DFT-HSE06 run on ScGeNbO6 (#102), neutral antisite germanium on the niobium sublattice (Ge_{Nb}), 36-atom supercell, elemental reference states (remark: doubtful: it includes the strain energy of another functional's geometry) finished: energy of formation = 6.73 eV
DFT-PBEsol run on In5Ti2Zr (#139), neutral antisite zirconium on the indium sublattice (Zr_{In}) (next to 6 In, 4 Ti and 2 Zr), 32-atom supercell, elemental reference states finished: energy of formation = 0.44 eV
r2SCAN+D3(BJ)-ATM run on TaWMo2 (P4/mmm), neutral W-on-Mo antisite, 32-atom cell, from the pure elements finished: energy of formation = 0.11 eV
SevenNet-l3i5 (machine-learned potential) run on Na3AlF6 (sodium hexafluoroaluminate) (#14), neutral sodium-site vacancy (V_{Na}) (8-fold site), 40-atom supercell, elemental reference states finished: energy of formation = 4.99 eV
HSE06+D3(BJ) run on MgSn2O3 (Pmmn), neutral Mg vacancy, 24-atom cell, from the pure elements (remark: doubtful: it includes the strain energy of another functional's geometry) finished: energy of formation = 5.27 eV
DFT-HSE06 run on Zn4HgMgS6 (#156), neutral lithium interstitial (Li_{i}), 36-atom supercell, elemental reference states (remark: doubtful: it includes the strain energy of another functional's geometry) finished: energy of formation = 0.64 eV
BEEF-vdW run on Al3Co (#63), neutral aluminum-site vacancy (V_{Al}) (12-fold site), cobalt-rich, 24 atoms/cell (remark: doubtful: it includes the strain energy of another functional's geometry) finished: energy of formation = 1.28 eV
MS0 run on IrZrAs (#44), neutral interstitial arsenic (As_{i}), 24-atom supercell, elemental reference states (remark: doubtful: it includes the strain energy of another functional's geometry) finished: energy of formation = 2.21 eV